{"formula": "wurtzite GaN", "sg": "P63mc", "case": "Sn on Ga's site next to interstitial F, charge +1, C1 symmetry, local vibrational mode: the 2nd highest of 3, in a phonon gap", "xc": "DFT (r2SCAN)", "remark": "its lab check passed, but had no case like this", "ν_harm(¹⁵N) − ν_harm(¹⁴N) for substitution of one N at a distance of 2.17 Å from the defect F [cm-1]": -3.0}